DFT results

crystal & space group & system & method & remark & result \\
\hline
AuPt3 & Pmmm & - & HSE06 & - & electronic DOS in a window of about ±0.2 eV centered on the Fermi energy 0.916 states/eV per atom; avg. Fermi velocity v_F 4.202 10⁵ m/s \\
orthorhombic MgZr3 & No. 47 & on the lattice of Zr3Zn & HISS & - & electronic DOS in a window of about ±0.2 eV centered on the Fermi energy 0.776 states/eV per atom \\
hexagonal close-packed platinum & - & - & PBEsol & doubtful & electronic DOS in a window of about ±0.2 eV centered on the Fermi energy 1.764 states/eV per atom \\
Hf2TiN & Cmmm & - & HSE06 & - & electronic DOS in a window of about ±0.2 eV centered on the Fermi energy 0.392 states/eV per atom; avg. Fermi velocity v_F 4.443 10⁵ m/s \\
FeNiF6 & R-3 & - & LDA & - & electronic DOS in a window of about ±0.2 eV centered on the Fermi energy 0.802 states/eV per atom; electron spin polarization in an energy window around E_F 96.89 %; largest single-site spin moment (m_max) 3.398 μ_B \\
trigonal Mn6N & No. 162 & +1.6% biaxial strain in the (0001) plane, other dimensions held & PBEsol & - & electronic DOS in a window of about ±0.2 eV centered on the Fermi energy 1.104 states/eV per atom; E_strained − E_unstrained 10.88 meV/atom; ⟨σ_∥⟩ (tension positive) 10.61 GPa \\
tetragonal Ga2Ag2Ba & No. 139 & - & HSE06 & - & electronic DOS in a window of about ±0.2 eV centered on the Fermi energy 0.396 states/eV per atom \\
tetragonal Rh3Zr2Y & No. 123 & - & LDA & doubtful & electronic DOS in a window of about ±0.2 eV centered on the Fermi energy 0.809 states/eV per atom \\